{"formula": "LaPdIrGe₂", "sg": "No. 119", "xc": "LAK", "average volume per atom [Å^3/atom]": 20.0}